Simulation summary

r²SCAN run on normal spinel magnesium orthostannate finished: directionally averaged lattice thermal conductivity κL at 300 K = 28.80 W m-1 K-1, average lattice thermal conductivity of the isotopically pure crystal at 300 K = 30.14 W m-1 K-1
r2SCAN+D3(BJ) run on ZrS2 [P63mc] finished: directionally averaged lattice thermal conductivity κL at 300 K = 11.04 W m-1 K-1, lattice thermal conductivity perpendicular to the c axis at 300 K = 15.24 W m-1 K-1, lattice thermal conductivity in the c direction at 300 K = 2.640 W m-1 K-1, average lattice thermal conductivity of the isotopically pure crystal at 300 K = 11.23 W m-1 K-1; vs measured: ZrS2 (P-3m1): thermal conductivity 2.22 W/(m K)
r²SCAN run on LiZrIrPb [F4̄3m] finished: directionally averaged lattice thermal conductivity κL at 300 K = 6.546 W m-1 K-1, average lattice thermal conductivity of the isotopically pure crystal at 300 K = 6.609 W m-1 K-1
r²SCAN run on zinc-blende gallium antimonide [F4̄3m] finished: directionally averaged lattice thermal conductivity κL at 300 K = 38.38 W m-1 K-1, average lattice thermal conductivity of the isotopically pure crystal at 300 K = 39.39 W m-1 K-1; vs measured: thermal conductivity 0.35 W/(cm K), or 35 W/(m K) (cubic, 298 K)